DFT results

## Fe-Ni compound FeNi7 (P-6m2)
r2SCAN with spin-orbit coupling in second variation results
orbital moment of the most magnetic atom in r2SCAN: 0.044 μB

## Ni-Ir compound NiIr (P4/mmm)
r2SCAN with spin-orbit coupling in second variation results
orbital moment of the most magnetic atom in r2SCAN: 0.003 μB

## Fe2P (P-62m)
r2SCAN with spin-orbit coupling in second variation results
orbital moment of the most magnetic atom in r2SCAN: 0.054 μB

## nickel(II) telluride (NiTe) (P4/nmm)
r2SCAN with spin-orbit coupling in second variation results
orbital moment of the most magnetic atom in r2SCAN: 0.027 μB